Calculated properties

With r2SCAN meta-GGA, we obtain for Sn4S5(101) [I4/m, tetragonal] an E_surf of 0.11 J m-2. With r2SCAN meta-GGA, we obtain for V3Mg4NaO12(112) [I-42d, tetragonal] (remark: may be polar) an E_surf of 1.10 J m-2. Calculations on Cu2SrSi(10-14) [R-3m, rhombohedral] with r2SCAN meta-GGA yield an E_surf of 0.98 J m-2. Calculations on ordered TaGe0.25Si1.75 [P3212, trigonal] with r2SCAN meta-GGA yield a degree of current spin polarization (negative when minority-spin dominated) of 0.00 %, a smallest unscreened plasma frequency for any polarisation direction of 2.84 eV, a largest principal plasma frequency of 3.62 eV, a bulk resistivity times mean free path, ρ0λ of 23.3 10⁻¹⁶ Ω m², a (ρλ)_min (best transport axis) of 23.3 10⁻¹⁶ Ω m² and a resistivity times electron mean free path along the axis where the product is largest of 23.4 10⁻¹⁶ Ω m². With DFT (PBEsol), we obtain for Nd2MgO3 [Immm] a D_calc of 7.05 g cm⁻³, an E_hull (compound itself excluded from the hull) of 105 meV per atom and a Fermi-level density of states of 0.12 per eV per atom. Calculations on VCuBaO4 [P21, monoclinic] with r²SCAN+U yield a D_calc of 4.73 g cm⁻³ and an E_hull (compound itself excluded from the hull) of 58 meV per atom. Calculations on WUO6 [R-3, rhombohedral] with r²SCANh yield a V/N of 14.7 Å^3/atom. Calculations on Sc2Zn2O5 [R3m, rhombohedral] with r2SCAN meta-GGA yield a degree of cancellation of the positive thermal expansivity contribution by negative-γ phonon modes at room temperature (r2SCAN meta-GGA) of 10 % and a fully quasi-harmonic mean linear thermal expansivity at room temperature computed with r2SCAN of 6.0 ppm/°C. Calculations on Zn2Ge3Te5 [R3m, rhombohedral] with r2SCAN meta-GGA yield a calculated Kane energy at the minimum direct band gap of 2.97 eV. Calculations on MnMgO2 [R-3m, rhombohedral] with r²SCAN+U yield a fully quasiharmonic direction-averaged coefficient of linear thermal expansion at room temperature (r²SCAN+U) of 12.1 ppm/°C and a proportion of the positive part of the thermal expansion coefficient α at room temperature cancelled by phonons with Grüneisen parameter γ < 0, from r2SCAN with a Hubbard U correction of 0.00 %. With r2SCAN meta-GGA, we obtain for Zn2IrOs3Ta2 [P4/mmm, tetragonal] an E_f of -0.28 eV/atom. Calculations on Zr2AsP [P63/mmc] with r2SCAN meta-GGA yield a net spin moment of 0.00 μB/atom. With HSE06 hybrid DFT, we obtain for Pd2NiCu3O6 [Pmmm, orthorhombic] a calculated smallest direct gap of 1.26 eV. With r²SCAN+U, we obtain for Cr16O23 [P2, monoclinic] a net spin moment of 0.00 μB/atom. With r²SCAN+rVV10, we obtain for TlPF6 [C2/c] a D_calc of 5.12 g cm⁻³, an E_hull (compound itself excluded from the hull) of -141 meV per atom and a cohesive energy per atom of 4.11 eV/atom. Measurements on TlPF6 (cubic, Fm-3m) find a density of 4.6 g/cm³. With r2SCAN meta-GGA, we obtain for NiSi3P4 [Pmn21, orthorhombic] a modulus of rigidity (G) of 71 GPa and a tensile modulus of 177 GPa. Calculations on FeTe2 [Pa-3, cubic] with r2SCAN meta-GGA yield a modulus of rigidity (G) of 37 GPa and a tensile modulus of 82 GPa. With r2SCAN meta-GGA, we obtain for V2O [P42/mnm, tetragonal] a net spin moment of 0.00 μB/atom. Calculations on Cu4NiRh2SnO8 [P2/m] with r²SCAN+U yield a V/N of 11.9 Å^3/atom. With G0W0@r²SCAN, before the exciton, we obtain for C8H10BN [P21] a one-shot GW bandgap before subtracting the exciton binding energy of 3.40 eV. With an independent-particle absorption spectrum (r²SCAN+D4, shifted to HSE06's gap), we obtain for ordered GeSe0.5S0.5 [P21/m, monoclinic] a calculated absorption onset offset E_onset − Eg of 0.25 eV, a birefringence Δn at 589 nm of 0.284 and a real refractive index (589 nm) of 4.12. With r2SCAN meta-GGA, we obtain for pyrite-type GeN2 a V/N of 8.5 Å^3/atom. Calculations on ordered Bi2Zr0.75Ti1.25O7 [P1, triclinic] with r²SCANh yield a calculated smallest direct gap of 3.94 eV, a calculated energy gap including spin-orbit interaction of 3.51 eV, a D_calc of 7.30 g cm⁻³ and an E_hull (compound itself excluded from the hull) of 29 meV per atom. Calculations on Li2ZnAl2C5N10(201) [C222, orthorhombic] with r2SCAN meta-GGA (remark: may be polar) yield an E_surf of 0.75 J m-2. With r2SCAN meta-GGA, we obtain for the (110) surface of Bi2Cu3PdO7 [P2/m] an E_surf of 0.79 J m-2. Calculations on AlCs5O4 [C2/c, monoclinic] with HSE06 hybrid DFT yield a calculated smallest direct gap of 3.03 eV. With r2SCAN meta-GGA, we obtain for the (11-20) surface of Sr6ScGa(BO3)6 [R-3] an ionization potential of 3.87 eV. Calculations on K3O2I [P4/mmm, tetragonal] with BSE on r²SCAN yield an O K-edge linear dichroism of 16.15 Mb and a redshift of the first oxygen K-edge peak from the conduction band onset by the Bethe-Salpeter equation of 2.6 eV. Calculations on Nb3Al5O12 [P63/mmc, hexagonal] with r²SCAN+rVV10 with independent particles and HSE06's gap yield a polarization anisotropy of the absorption onset of 1.90 eV, an independent-particle electronic dielectric constant of 6.18, a theoretical maximum solar cell efficiency for a film 500 nm thick of 8.8 % and a linear absorption coefficient at a wavelength of 589 nm of 0.00 per μm. With r2SCAN meta-GGA, we obtain for SrPb2 [P-3m1] a modulus of rigidity (G) of 16 GPa and a tensile modulus of 41 GPa. Calculations on Sn16Pt16S15 [R3, rhombohedral] (temperature: 600, grain: 50) with r2SCAN meta-GGA yield a r2SCAN BTE lattice thermal conductivity along c at 600 K of 2.98 W/mK. With DFT (PBEsol), we obtain for Tc2VSi(110) [P4/mmm, tetragonal] an E_vac − EF of 4.77 eV.